Computed values

PET-MAD-S 1.6 (machine-learned potential) predicts that Ta3NbW3 [#38] has an arithmetic mean of the Voigt and Reuss shear moduli of 66.85 GPa, a Young's modulus (Voigt–Reuss–Hill average) of 177.0 GPa, a highest Γ-point phonon frequency of the simulation cell of 199.7 1/cm, an energy relative to the composition-weighted average of Ta4W3 and Nb4W3 in their I4/mmm forms of -0.625 meV/atom, a Poisson's ratio (Voigt–Reuss–Hill average) of 0.324 and a polycrystalline longitudinal sound velocity of 3.943 km s⁻¹. DFT-LDA predicts that Cd2HgSSe2 [#156] has an arithmetic mean of the Voigt and Reuss shear moduli of 16.10 GPa, a Young's modulus (Voigt–Reuss–Hill average) of 44.25 GPa, an elastic modulus C11 of 85.43 GPa, an elastic modulus C12 of 47.91 GPa, an elastic modulus C13 of 42.83 GPa and an elastic modulus C33 of 91.13 GPa. PET-OMat-S (machine-learned potential) gives Hf3ZrCo4Zn4 [#8] an arithmetic mean of the Voigt and Reuss shear moduli of 61.14 GPa, a Young's modulus (Voigt–Reuss–Hill average) of 160.3 GPa, a highest Γ-point phonon frequency of the simulation cell of 252.3 1/cm, an energy relative to the composition-weighted average of ZrCoZn and HfCoZn in their Cmcm forms of 0.789 meV/atom, a Poisson's ratio (Voigt–Reuss–Hill average) of 0.311 and a polycrystalline longitudinal sound velocity of 4.665 km s⁻¹. r2SCAN meta-GGA predicts that Ti3Si5C8 [#160] (remark: doubtful: the cell is unstable against strain in DFT) has an arithmetic mean of the Voigt and Reuss shear moduli of 76.24 GPa, a Young's modulus (Voigt–Reuss–Hill average) of 203.0 GPa, an elastic modulus C11 of 394.7 GPa, an elastic modulus C12 of 108.2 GPa, an elastic modulus C13 of 89.21 GPa and an elastic modulus C33 of 441.2 GPa. PET-OMat-S+D3(BJ) (machine-learned potential) predicts that RbAu3Se2 [#164] (remark: doubtful: it relaxed to a cell whose proportions differ from the given one's by over 8%) has an arithmetic mean of the Voigt and Reuss shear moduli of 8.17 GPa, a Young's modulus (Voigt–Reuss–Hill average) of 21.31 GPa, an elastic modulus C11 of 29.12 GPa, an elastic modulus C12 of 14.74 GPa, an elastic modulus C13 of 14.04 GPa and an elastic modulus C33 of 21.49 GPa. EAM (force field) predicts that Fe9Mo3Co2 [#38] has an arithmetic mean of the Voigt and Reuss shear moduli of 82.76 GPa, a Young's modulus (Voigt–Reuss–Hill average) of 218.1 GPa, a highest Γ-point phonon frequency of the simulation cell of 307.9 1/cm, an energy relative to the composition-weighted average of Fe6Co and Mo6Co in their I4/mmm forms of -10.83 meV/atom, a Poisson's ratio (Voigt–Reuss–Hill average) of 0.317 and a polycrystalline longitudinal sound velocity of 5.952 km s⁻¹. MACE-MPA-0 (machine-learned potential) gives Hf5ZrVSb2 [#38] an arithmetic mean of the Voigt and Reuss shear moduli of 46.06 GPa, a Young's modulus (Voigt–Reuss–Hill average) of 120.3 GPa, a highest Γ-point phonon frequency of the simulation cell of 178.7 1/cm, an energy relative to the composition-weighted average of Zr6VSb2 and Hf6VSb2 in their P-62m forms of 5.933 meV/atom, a Poisson's ratio (Voigt–Reuss–Hill average) of 0.306 and a polycrystalline longitudinal sound velocity of 3.856 km s⁻¹. MACE-MPA-0 (machine-learned potential) predicts that BaSr2Zn [P4/mmm] has an arithmetic mean of the Voigt and Reuss shear moduli of 10.35 GPa, a Young's modulus (Voigt–Reuss–Hill average) of 25.97 GPa, an elastic modulus C11 of 39.93 GPa, an elastic modulus C12 of 4.72 GPa, an elastic modulus C13 of 10.84 GPa and an elastic modulus C33 of 27.14 GPa.